* barium hexafluorophosphate (Ba(PF6)2) (space group P-4m2): r2SCAN + SOC spin splitting ΔE_VB 0.00 meV, spin-splitting energy ΔE (CB) 0.00 meV
* LaAgSnTe3 (space group Cmcm): r2SCAN + SOC spin splitting ΔE_VB 0.00 meV, linear spin-splitting coefficient for holes 0.00 eV Å, spin-splitting energy ΔE (CB) 0.00 meV, conduction-band spin-splitting coefficient α 0.00 eV Å